Calculated properties

With LDA, we obtain for a 2D form of 1T-palladium diselenide (2L) an average DOS within approximately ±0.2 eV of the Fermi level of 0.425 states/eV per atom.
With PBEsol, we obtain for orthorhombic Rh2CoCu2Al5 in Amm2 an average DOS within approximately ±0.2 eV of the Fermi level of 0.418 states/eV per atom, a spin polarization near the Fermi level of 1.57 %, a G_Hill of 61.51 GPa, a Hill Young's modulus EH of 164.9 GPa, a max. atomic spin moment ms of 0.262 μB and a Poisson's ratio (Hill) of 0.340.
With GAM, we obtain for monoclinic ZrTi2Te4 in C2/m an average DOS within approximately ±0.2 eV of the Fermi level of 0.768 states/eV per atom.
With r2SCAN+SOC, we obtain for the cubic TiTaNbIr(110) surface in F-43m (6.7 Å thick film) an average DOS within approximately ±0.2 eV of the Fermi level of 1.039 states/eV per atom.
Calculations on Y3RhIn2Al3 in P-62m with LDA (remark: doubtful) yield an average DOS within approximately ±0.2 eV of the Fermi level of 0.421 states/eV per atom.
With r²SCAN, we obtain for a (100)-oriented film of LaTi2Ga4 (approximately 14 Å thick, indexed in the unit cell of the ordered structure) an average DOS within approximately ±0.2 eV of the Fermi level of 0.935 states/eV per atom.
With r²SCAN, we obtain for the orthorhombic platinum dibismuthide(110) surface in Pnnm (8.6 Å thick film) (remark: doubtful) an average DOS within approximately ±0.2 eV of the Fermi level of 0.457 states/eV per atom.
Calculations on a (001)-oriented film of HfTaSi (approximately 7 Å thick, indexed in the unit cell of the ordered structure) with HSE06 yield an average DOS within approximately ±0.2 eV of the Fermi level of 0.489 states/eV per atom.
With HSEsol, we obtain for the cubic TiV2Mo(110) surface in Fm-3m (4.3 Å thick film) an average DOS within approximately ±0.2 eV of the Fermi level of 1.012 states/eV per atom.
With HSE06, we obtain for the cubic Li2MgIn(110) surface in Fm-3m (7.0 Å thick film) an average DOS within approximately ±0.2 eV of the Fermi level of 0.392 states/eV per atom.
With r²SCAN, we obtain for hexagonal TaNb2VN4 in P-6m2 an average DOS within approximately ±0.2 eV of the Fermi level of 0.105 states/eV per atom.
With MS0, we obtain for tetragonal LaIrGe2Si in I4mm an average DOS within approximately ±0.2 eV of the Fermi level of 0.314 states/eV per atom.